With DFT-LDA, we obtain for rhombohedral Hf2Ti2C3N (R3m) a density of 9.739 g/cm³, a mean distance to the nearest neighbour of 2.177 Å, a lattice constant a of 3.124 Å, a lattice constant c of 30.42 Å and a mean distance from the Ti site to its 6 nearest neighbours of 2.169 Å.
Calculations on a sheet of CdBiSbTe4 with rSCAN yield a theoretical smallest direct gap of 1.037 eV.
Calculations on Si4GeSn3 (P2) with DFT (r2SCAN) yield a lattice constant a of 5.867 Å, a lattice constant b of 5.922 Å, a lattice constant c of 5.878 Å, a density of 4.400 g/cm³, a mean distance to the nearest neighbour of 2.488 Å and a β of the conventional cell of 90.36 °.
Calculations on a sheet of GeSb2SeTe3 (+1.2% uniaxial strain in its plane, at right angles to a shortest lattice vector) with PBE0@PBE yield a theoretical band gap of 1.48 eV.
Calculations on trigonal TaBSn2 (P3m1) with DFT (PBEsol) yield an energy of formation of 0.48 eV per atom.
With SevenNet-0 (machine-learned potential), we obtain for BaYbMg4Bi4 (C2/m) a lowest optical phonon at the zone centre (negative if imaginary) of 25.65 cm⁻¹.
With GW (G₀W₀@LDA), we obtain for tetragonal PbGeC2 (P-4m2) (+2% uniaxial strain along [110]) a theoretical smallest direct gap of 0.746 eV.
With SevenNet-l3i5 (machine-learned potential), we obtain for hexagonal gold copper vanadium selenide AuCuV2Se4 (P-6m2) (at 15 GPa) a volume of 16.1 Å³ per atom.